Calculated properties

Q: What does HSE06 give for missing O atom near the interface of amorphous HfO<sub>2</sub> with amorphous SiO<sub>2</sub> (2.7 Å from interface 1 on the amorphous HfO<sub>2</sub> side) (remark: one site in one model; this method missed its lab check)?
A: The transition level above valence band of amorphous HfO2 (+1/0) is 4.37 eV.

Q: What does HISS give for oxygen-vacancy–hydrogen complex near the interface of an amorphous HfO<sub>2</sub> film on amorphous Al<sub>2</sub>O<sub>3</sub> (0.1 Å from interface 1 on the amorphous Al<sub>2</sub>O<sub>3</sub> side) (remark: one site in one model; a metastable level in HSE06; the passivant doesn't stay bonded at the defect; a nearby site is lower; a lower state of another sort isn't counted; includes a wider rearrangement of the stack; the same calculation in HSE06 missed its lab check)?
A: The transition level above valence band of amorphous HfO2 (+2/+1) is 2.43 eV.